Simulation summary

| formula | space group | case | functional | remark | result |
|---|---|---|---|---|---|
| SiO₂(101) (α-cristobalite, 4.9 single silanols/nm²) | - | band of the antisymmetric Si-C stretch of CH3 bonded to Si (mixed with the rock of CH3 bonded to Si; skeletal bend at Si bonded to two C, N and O; one mode per cell) at the reacting site after the step O-H* + SiMe3(NEt2) → O-SiMe2(NEt2)* + CH4, simulation cell of 1.6 nm² | rev-vdW-DF2 | the product may have lower forms | average length of the stretching bonds 1.866 angstrom |
| outward diffusion of O at the Si/Ti-terminated TiSi(210) surface | - | axes b < c < a, the most weakly bound atom of an adsorbed layer of 10.3 O atoms/nm² (10 per cell), with the others left on the surface, from its most stable site up to 2.15 Å deep to that on the surface | RPBE + harmonic transition-state theory on rescaled rev-vdW-DF2 geometries and vibrations | not checked against measurements | log10 k (k in s⁻¹) at 200 °C 4.8; log10 k (k in s⁻¹) at 300 °C 6.3; log10 k (k in s⁻¹) at 400 °C 7.3 |
| hydroxylated anatase TiO₂(001) surface (4.7 terminal OH/nm²) | - | intact adsorbed HfF4, adsorption density 0.78 nm⁻² | r2SCAN on r2SCAN+rVV10 geometries | the real surface's full reconstruction is left out | adsorbate-induced vacuum level shift relative to the adsorbate-free surface 0.07 eV |
| beta-Ga₂O₃ | C2/m | Ca substituting for Ga neighboring Si substituting for Ga (CaGa–SiGa), charge +1, spin 1/2, on the Ga site with 4 O at a mean 1.84 Å and the Ga site with 6 O at a mean 2.00 Å, about C1 symmetry, nucleus: Ga with 4 O at 1.81 to 1.91 Å, 1.91 Å from the atom with the most spin | r2SCAN on HSE06 geometries | - | CQ(⁶⁹Ga) 33.6 MHz; site spin magnetisation (Voronoi-cell integration) -0.006 electrons |
| the reactant complex of the gas-phase abstraction Sc(Me-amd)Cp2 + CH3 → Sc(CH3NC(CH3)NCH2)Cp2 + CH4 | - | doublet; Me-amd: N,N'-dimethylacetamidinate | r2SCAN-D4//ωB97X-D3(BJ) | not checked against measurements | enthalpy at 298 K with respect to the infinitely separated reactants -5.1 kJ mol⁻¹ |
| β-Si₃N₄(0001) slab with 6.0 NH₂ and 6.0 NH surface sites per nm² | - | reaction N-Zr(NMe2)3* + NH3 + NH3 → N-Zr(NH2)(NMe2)2* + HNMe2 + NH3 (co-reactant's ligand exchange; following N-H* + Zr(NMe2)4 → N-Zr(NMe2)3* + HNMe2; the grafted Zr is bonded to one NH and one NH2 of the surface), simulation cell of area 1.50 nm² | HSE06-D3(BJ)//r2SCAN+rVV10 | - | slab ε_LUMO referenced to the vacuum level (after the step, any evolved gas removed) -0.84 eV |
| α-Al₂O₃ | - | Ag substituting for Al (AgAl), total magnetization (μB): 1 for q = +1, 2 for q = 0 | DFT-r2SCAN | this method missed its lab check | (1+/0) level relative to the valence band maximum 0.92 eV; (1+/0) level's depth below the conduction band minimum 6.23 eV |
| amorphous oxide with a metal composition of In:Ga:Zn = 1:3:2 | - | O atom (bonded to 1 In and 2 Ga; 2.43 Å from the defect) at interstitial H (charge -1; as a hydroxyl; nearest metals Ga at 2.4 Å, Ga at 2.7 Å, Ga at 2.7 Å, In at 2.7 Å and In at 2.8 Å) | DFT-r2SCAN | such values missed their lab check; a learned potential made the glass; metals trap two of the electrons, and in HSE06 such forms are almost never as stable as charge +1 | ¹⁷O QCC (C_Q) 4.41 MHz; quadrupole asymmetry parameter η 0.26 |
| reaction 13/3 Ni2Al3(s) + Ni(dmap)2(g) → 2/3 Al2O3(s) + 29/3 NiAl(s) + 2 AlN(s) + 4 C(s) + 6 CH4(g) | - | dmap: 1-dimethylamino-2-propoxide | RPBE//rev-vdW-DF2 | this method missed its lab check, putting depositions too far uphill | ZPE-uncorrected reaction energy (electronic energies only) -14.55 eV; reaction free energy at 200 °C with each gas at 1 bar -18.40 eV; reaction free energy at 300 °C with each gas at 1 bar -19.07 eV; reaction free energy at 400 °C with each gas at 1 bar -19.74 eV |
| parallel GaS homobilayer undergoing a sliding-induced stacking transition from AbbA BccB to AbbA CaaC | - | biaxially strained by -4%, stacking written from the bottom layer up, anion sites capitalized | DFT (LDA) | not checked against measurements; the LDA lacks long-range dispersion | interlayer E_bind 8.20 meV Å⁻² |
| cubic TiRu | Pm3̄m | silver impurity atoms dissolved, chemical-potential range limited by precipitation of the pure elements or by vacancies forming spontaneously, without other compounds as competing phases | PBEsol on r2SCAN geometries | the same calculation in r2SCAN missed its lab check; may not be converged with the cell's size; this route is in doubt | activation energy for Ti-vacancy-mediated diffusion at equilibrium under Ru-rich conditions, referenced to the most stable site 5.20 eV; Q (V_Ti mechanism, equilibrium, Ti-rich, from the most stable site) 8.41 eV |
| wurtzite GaN | - | Mn substituting for Ga neighboring a N vacancy (MnGa–VN), lowest-energy structure taken separately for each charge | DFT-HSE06 | not checked against measurements | formation energy relative to the unstrained crystal at -1.5% hydrostatic volume strain, defect charge 0 -11 meV; formation energy relative to the unstrained crystal at +1.5% hydrostatic volume strain, defect charge 0 -5 meV; formation enthalpy change of the defect in charge state 0 with -2% equibiaxial strain in the (001) plane -74 meV; formation enthalpy change of the defect in charge state 0 with +2% equibiaxial strain in the (001) plane -48 meV; strain-induced shift in formation energy for the lowest-energy defect orientation, uniaxial stress along [100], -1% strain, q = 0 -8 meV; strain-induced shift in formation energy for the lowest-energy defect orientation, uniaxial stress along [100], +1% strain, q = 0 -3 meV |
| pristine nickel (111) substrate | - | N atom (in NH2; bonded to 2 H, and to 2 Ni of the surface; one of 2 alike) of the adsorbed product of the step N2H4 → NH2* + NH2* (N2H4 dissociates at its N-N bond), adsorption density 1.20 nm⁻² | r2SCAN ΔSCF on r2SCAN+rVV10 geometries | not checked against measurements; the product may have lower forms | N 1s binding energy shift with respect to N bound to 2 H and another N in gaseous N₂H₄ (adsorbate-free surface's work function added) -3.24 eV; initial-state term of ΔEB(N 1s) relative to N bonded to 2 H and N in gaseous N₂H₄ (adsorbate-free work function φ added to the surface EB) 0.93 eV; final-state part of ΔBE(N 1s) vs. N bonded to 2 H and N in N₂H₄(g) (work function Φ of the adsorbate-free surface added) -4.17 eV |
| gaseous FeCpEt(CO)2⁻ | - | doublet, anion of: dicarbonyl(cyclopentadienyl)(ethyl)iron | ωB97M-V//ωB97X-D3(BJ) | - | electronic energy difference E(quartet) − E(doublet) 0.30 eV |
| amorphous InGaZnO4 (cooled at 270 K/ps) | - | O atom (neighbours Ga at 1.79 Å (which has 4 O), Zn at 1.95 Å (5 O), Zn at 1.96 Å (4 O)), defect-free, quenched sample 7, 1 eV broadening, energy scale calibrated to ZnO's measured peak | LAK with a full core hole on r2SCAN geometries | such values missed their lab check; a learned potential made the glass | onset energy of the oxygen K-edge NEXAFS spectrum at the 0.25 Mb level 531.94 eV; absorption-weighted mean photon energy ⟨E⟩ at the O K edge from 528 to 548 eV 538.36 eV; O K-edge XAS peak position (1st of 2 peaks) 536.2 eV; energy of the 2nd of 2 peaks in the O K-edge XANES 539.1 eV |
| Sc–O bond cleavage in ScF₂(H₂O)-OSc(OH)₂(H₂O) (a cluster model of Sc₂O₃) by HF together with H₃O⁺ in aqueous solution | - | explicit solvation by 3 extra waters, 1 molar etchant in preassociated form, bond from metal to entering group formed first | ωB97M-V/C-PCM//B3LYP-D4 | this method missed its lab check; includes the metal's uptake of water; the metal may hold too few waters; forms with a further bridge, which can be much lower, were left out | Gibbs free energy of the reactant complex relative to the separated reactants at 25 °C -203.4 kJ mol⁻¹ |